Simulation summary

Calculations on the reaction SiH3CH3(g) → SiH3* + CH3* (dissociative adsorption; SiH3 goes to the Si rest atom and CH3 to the Si adatom) at an adatom and the nearest rest atom (bare Si and bare Si) on clean Si(111)-2×2 with adatoms (simulation cell of area 1.54 nm²) with transition-state theory on RPBE//r2SCAN+rVV10 (remark: r2SCAN+rVV10 missed its lab check on barriers) yield a decadic logarithm of the rate of passage over the barrier (s⁻¹ per empty site) starting from gas at 1 Torr and 400 °C of -9.4, a decadic logarithm of the rate of passage over the barrier (s⁻¹ per empty site) starting from gas at 1 Torr and 600 °C of -6.9, a decadic logarithm of the rate of passage over the barrier (s⁻¹ per empty site) starting from gas at 1 Torr and 800 °C of -5.2 and a decadic logarithm of the rate of passage over the barrier (s⁻¹ per empty site) starting from gas at 1 Torr and 1000 °C of -4.1.
Calculations on SiH2Cl2 adsorbed on bare hexagonal La2O3(0001) (intact molecule, surface coverage 0.83 nm^-2) with ωB97M-V//r2SCAN+rVV10 (remark: not checked against measurements; at best metastable, as a reacted form is lower in r2SCAN+rVV10) yield an adsorption energy, defined as E(adsorbate/surface) − E(surface) − E(free adsorbate) of -1.36 eV.
Calculations on an unsupported (011) nanosheet comprising 8 cationic layers of orthorhombic Pbcn-HfO2 (indices defined for lattice constants 4.9, 5.7, 5.2 Å, nothing adsorbed) with r2SCAN+rVV10 (remark: the same calculation in HSE06 missed its lab check; the k-mesh can miss a band edge) yield an ionisation energy from the bulk band edge (mean of both faces) of 8.02 eV.
With HSE06-D3(BJ)//r2SCAN+rVV10, we obtain for the reaction O-Si(nPr)(OMe)2* + H2O → O-Si(nPr)(OH)(OMe)* + MeOH (co-reactant's ligand exchange; following O-H* + Si(nPr)(OMe)3 → O-Si(nPr)(OMe)2* + MeOH; the grafted Si is bonded to one O of the surface) on amorphous SiO2 surface bearing 4.1 OH groups per nm² (surface supercell of 1.45 nm²) (remark: not checked against measurements; one patch of a glass that a learned potential made) an energy of adsorption before reaction, with negative values for bound states of -0.34 eV, an energy of reaction between isolated reactants and isolated products of 0.14 eV, a reaction energy at the most stable site found, from separated reactants to separated products of 0.10 eV, a pre-desorption reaction energy, from separated reactants to adsorbed products of -0.19 eV and an energy required to desorb the gaseous product of 0.33 eV.
With r2SCAN+rVV10, we obtain for oxygen-deficient monoclinic HfO2 (P21/c) with Al at a cation fraction of 12.5%, compensating vacancies at 3.12% of the oxygen positions and plane-by-plane dopant filling of contiguous cation planes normal to the polar cell's b axis (Hf28Al4O62 supercell, zero stress) a mean Bader charge on Al atoms of 2.59 e, a mean Bader charge on Hf atoms of 2.72 e and a mean Bader charge on O atoms of -1.39 e.
Calculations on CH2NH adsorbed on Mo(111) with RPBE//rev-vdW-DF2 (remark: the same calculation in rev-vdW-DF2 missed its lab check) yield an energy of adsorption (negative = exothermic) of -1.61 eV and a ΔE_form with CH4, NH3 and H2 gases as the energy reference of 0.85 eV.
Calculations on polar orthorhombic HfO2 (space group 29) with a cation-site Ce fraction of 6.25% (epitaxially strained to the (111) plane of the polar phase at -1% biaxial strain, in its own lowest-energy orientation, single Hf30Ce2O64 SQS) with HSE06 on r2SCAN+rVV10 geometries (remark: not checked against measurements) yield an energy relative to the polar orthorhombic Pca2_1 film of 0.0 meV per formula unit.
Calculations on an O atom (bonded to 2 In, 1 Ga and 1 Zn; 2.94 Å from the defect) at an O vacancy (charge 0; the missing O was bonded to 2 In and 2 Zn; nearest metals In at 1.6 Å, In at 1.9 Å, Zn at 2.4 Å, Zn at 3.1 Å and Ga at 3.6 Å) in amorphous InGaZnO4 of low density (5.53 g/cm³) with HSE06 on r2SCAN geometries (remark: such values missed their lab check; a learned potential made the glass) yield a ¹⁷O quadrupole coupling constant (C_Q) of -3.42 MHz.
With rev-vdW-DF2, we obtain for SiBrCl(ads) → SiCl(ads) + Br(ads) on Si-terminated C54-phase TiSi2(111) (remark: not checked against measurements) a reaction energy E_rxn, non-interacting separate adsorbates of 0.00 eV.
Calculations on the reaction SiBrI* → SiI* + Br* on Si-terminated TiSi(210) (axes b < c < a) with harmonic transition-state theory on optB88-vdW//rev-vdW-DF2 (remark: the same calculation in rev-vdW-DF2 missed its lab check on barriers) yield a log10 of the forward rate constant in s⁻¹ at 200 °C of 11.6, a log10 of the forward rate constant in s⁻¹ at 300 °C of 11.8, a log10 of the forward rate constant in s⁻¹ at 400 °C of 12.0 and a log10 of the backward rate constant in site⁻¹ s⁻¹ at 300 °C and unit coverages of 12.2.
With one-shot HSE06 on r2SCAN+rVV10 orbitals and geometries, we obtain for a free-standing (010) slab of monoclinic (P21/c) Hf0.5Zr0.5O2 with 6 cation layers (alternating Hf/Zr planes, under -1.5% in-plane biaxial strain, no adsorbates) (remark: not checked against measurements) a surface energy per unit area (mean of both faces, relative to the equally strained crystal) of 1.31 J/m^2, an E − E_bulk(monoclinic P21/c, unstrained) of 370.9 meV per cation and an energy of the equally strained parent crystal relative to the unstrained bulk monoclinic (P21/c) phase of 19.0 meV per cation.
Calculations on a Zn atom (neighbours O at 1.92, 1.94, 2.08 and 2.30 Å; nearest metal Ga at 2.79 Å; 5.45 Å from the defect) at an O vacancy holding one H (charge 0; as H on metal; the missing O was bonded to 2 Ga and 1 Zn; nearest metals Zn at 1.8 Å, Ga at 1.9 Å, Zn at 2.5 Å, Ga at 2.8 Å and Ga at 3.3 Å) in amorphous Ga-Zn oxide (Ga:Zn = 1:1) with r²SCAN (remark: a learned potential made the glass; this form is never the stable one in HSE06) yield a s-orbital spin population in the atom's PAW sphere of 0.003 electrons, a p spin population ρp inside the atom's PAW sphere of 0.012 electrons and a l = 2 spin population in the atom's PAW augmentation sphere of 0.030 electrons.
Calculations on H2/Ru(10-11) with r2SCAN+rVV10//rev-vdW-DF2 (remark: the same calculation in rev-vdW-DF2 missed its lab check; some starts fell apart, so it may be short-lived) yield an energy of adsorption (negative = exothermic) of -0.68 eV.
Calculations on atomic site-swapping disorder in ZrAl3 [I4/mmm, #139] (tetragonal D0_23, chemical long-range order 0.74 (ordered: 1, random: 0)) with GGA-PBEsol yield a typical spacing from one zirconium atom to the closest other zirconium atom of 3.06 Å, a typical distance d(Zr–Al) to the closest Al atom of 2.82 Å and a typical spacing from one aluminum atom to the closest other aluminum atom of 2.79 Å.
Calculations on atomic Cl adsorbed on TiN(111), with a full layer of F in the places of the next N (coverage 1.08 per nm²) with RPBE (remark: an idealized termination; a bond of the surface opens) yield a d_min(Cl_ads-Ti_surf) of 2.51 Å.
Calculations on the gas-phase reaction Si(CH3)3(OH) → Si(CH3)2(O) + CH4 with optB88-vdW//PBE0-D3(BJ) (remark: the same calculation in ωB97M-V missed its lab check on main-group barriers) yield an activation enthalpy ΔH‡ at 298 K, one step of 235.6 kJ mol⁻¹.
With r²SCAN, we obtain for a H dopant on an O site in corundum (Al2O3) (q = -1, H displaced from the lattice site on relaxation, similar to a vacancy–interstitial complex) a d(H–Al) for the nearest Al atom among the neighbours of H and of its original site of 1.61 Å, a stretching constant k(H–Al) for the nearest Al among atoms neighboring H or its starting site of 7.8 eV/Å², a H–Al distance for the 2nd nearest Al atom among the neighbors of H and of its initial site of 1.73 Å, a H–Al bond-stretching force constant k (2nd closest Al among the neighbours of H and of its original site) of 1.7 eV/Å², a hydrogen–oxygen separation (2 closest O atoms neighbouring H or its initial position) of 2.07 Å and a H–O stretching force constant for the 2 nearest O atoms among the neighbors of H and of its initial site of 5.0 eV/Å².
Calculations on Ag at the Σ17 (410)[001] symmetric tilt grain boundary in fcc Cu (dopant on Cu site, 1.26 dopant atoms/nm²) with r²SCAN yield a minimum Ag–Cu separation of 2.65 Å, a QTAIM (Bader) atomic charge of the Ag solute of -0.02 e and an expansion normal to the boundary relative to the clean boundary of 0.04 Å.
Calculations on the reaction SiH2Cl2(g) → SiH2Cl* + Cl* (dissociative adsorption) at the two atoms of one dimer (bare Si and bare Si) on H-terminated Si0.75Ge0.25(001)-(2×1) apart from the reaction site (surface supercell of 2.41 nm²) with transition-state theory on rev-vdW-DF2//r2SCAN+rVV10 (remark: r2SCAN+rVV10 missed its lab check on barriers; one random arrangement of the alloy) yield a decadic logarithm of the rate per available site in 1/s, from the gas phase over the barrier, at 1 Torr and 400 °C of 2.8, a decadic logarithm of the rate per available site in 1/s, from the gas phase over the barrier, at 1 Torr and 600 °C of 2.5, a decadic logarithm of the rate per available site in 1/s, from the gas phase over the barrier, at 1 Torr and 800 °C of 2.4, a decadic logarithm of the rate per available site in 1/s, from the gas phase over the barrier, at 1 Torr and 1000 °C of 2.3, a lg(k/s⁻¹), adsorbed state → TS, at 400 °C of 11.1 and a lg(k/s⁻¹), adsorbed state → TS, at 600 °C of 11.3.
With RPBE//rev-vdW-DF2, we obtain for Pd2N [Pnnm, #58] (remark: not checked against measurements; counts from a falsely ferromagnetic state of an element; has imaginary modes) a formation energy of 0.74 eV per atom.
Calculations on a full inhibitor layer of aniline (bound by aniline + OH* → C6H6N* + H2O) on a-WO3 surface (4.1 OH nm⁻²) representing the native oxide of tungsten (supercell area 1.46 nm², surface density 2.7 molecules per nm²) with r2SCAN+rVV10 (remark: one patch of a glass that a learned potential made; this layer may not form) yield an average nitrogen–tungsten distance for the bonds that attach the adsorbate to the surface of 1.97 Å, an average Bader charge on each molecule's largest adsorbed fragment of -0.31 e and a change in the cell's dipole moment from the uninhibited surface (positive if its positive end points outward) of 0.84 e Å.
With GGA-PBEsol, we obtain for the Ruddlesden-Popper form of Sr4Ti3O10 ((001) film clamped to the lattice of SrMoO3, space group Aea2, the ideal Ruddlesden-Popper cell's axes a ≤ b, single domain at 0 K and fixed strain) (remark: the same calculation in r2SCAN+rVV10 missed its lab check; the cell is polar, so this may be a frozen ferroelectric's response) a ΔD/(ε0 ΔE) normal to the film between E = ±1 MV/cm of 31.8, an induced polarization along the film normal at E = 1 MV/cm of 2.73 μC/cm2 and a capacitive energy density at 1 MV/cm (E ⊥ film plane) of 1.36 J/cm³.
With PBEsol on rescaled r2SCAN geometries, we obtain for N_i diffusion in AlTi [P4/mmm, #123] (remark: not checked against measurements; run without spin, though r2SCAN would give the crystal moments; reaching this path from the most stable site may cost more) a migration energy for three-dimensional diffusion excluding zero-point energy of 2.56 eV and a 3D diffusion barrier with r2SCAN zero-point correction of 2.53 eV.
Calculations on CH2C(CH)N adspecies on the Al termination of CuAl2(001) (theta phase) with rev-vdW-DF2 (remark: the surface itself rearranges) yield a d_min(C–Al), adsorbate C to surface Al of 2.04 Å, a d_min(N–Al), adsorbate N to surface Al of 1.89 Å, an intra-adsorbate C–H bond length of 1.10 Å, a longest C-C bond length in the adsorbate of 1.47 Å and an intra-adsorbate C–N bond length of 1.34 Å.
Calculations on the gas-phase reaction GaMe2(NEt2) → GaHMe2 + EtN=CHMe with PBE0-D3(BJ) (remark: not checked against measurements) yield a reaction enthalpy change, ΔH_rxn (298 K) of 127.4 kJ mol⁻¹ and a reaction entropy ΔSr (298 K, 1 bar) of 182 J/(mol K).
With CCSD(T)//PBE0-D3(BJ), we obtain for the gas-phase reaction IrF3 + H2 → IrHF2 + HF (remark: not checked against measurements; the program warned about an electronic state) a reaction enthalpy change, ΔH_rxn (298 K) of -121.0 kJ mol⁻¹.
Calculations on an O vacancy with 2 N in place of 2 O beside it near the interface of amorphous Al2O3 on amorphous InGaZn4O7 (0.2 Å into the amorphous Al2O3 from interface 1) with HSE06 (remark: one site in one model; the glass itself may hold the carrier; includes a wider rearrangement of the stack; this method missed its lab check) yield a +4/+3 trap level above the valence band edge of amorphous InGaZn4O7 of 0.79 eV, a +3/+2 trap level above the valence band edge of amorphous InGaZn4O7 of 1.61 eV and a +2/0 trap level above the valence band edge of amorphous InGaZn4O7 of 1.95 eV.
Calculations on the gas-phase dissociation InMe(OH)⁺ → InMe + OH⁺ with ωB97M-V//ωB97X-D3(BJ) (remark: not checked against measurements) yield a fragmentation energy at 0 K of 8.76 eV.
Calculations on the gas-phase dissociative electron attachment e⁻ + Si(NMe2)3 → Si(NMe2)2 + NMe2⁻ with B2GP-PLYP-D3(BJ)//ωB97X-D3(BJ) (remark: not checked against measurements) yield a reaction threshold energy from thermochemistry at 0 K of 1.56 eV.
With ωB97M-V//r2SCAN+rVV10, we obtain for BuOH adsorbed on β-Si3N4(0001) with 6.0 F and 6.0 NH per nm² (intact molecule, surface coverage 0.67 nm^-2) (remark: not checked against measurements) an adsorption energy, defined as E(adsorbate/surface) − E(surface) − E(free adsorbate) of -0.67 eV.
Calculations on the gas-phase dissociative electron attachment e⁻ + Cu(acac)(PF3) → Cu(PF3) + acac⁻ (acac: acetylacetonato) with B2GP-PLYP-D3(BJ)//ωB97X-D3(BJ) (remark: not checked against measurements) yield a reaction threshold energy from thermochemistry at 0 K of 1.96 eV.
With harmonic transition-state theory on r2SCAN+rVV10//rev-vdW-DF2, we obtain for TaI2(a) + H(a) → TaI(a) + HI(a) on Al3Ta(110) (Al-terminated) (remark: the same calculation in rev-vdW-DF2 missed its lab check on barriers; no saddle, and the path may rise further) a log10(kf/s⁻¹) at 200 °C, per site at unit coverages of -8.7, a log10(kf/s⁻¹) at 300 °C, per site at unit coverages of -4.9, a log10(kf/s⁻¹) at 400 °C, per site at unit coverages of -2.2 and a log10 of the backward rate constant in site⁻¹ s⁻¹ at 300 °C and unit coverages of 12.2.